| Formula | Space group | System | Theory | Work function Φ [eV] |
|---|---|---|---|---|
| (101)-oriented tetragonal Zn2Ca3Sr surface | P4/mmm, tetragonal | slab thickness = 14.3 Å | r2SCAN+D3(BJ)-ATM | 3.02 |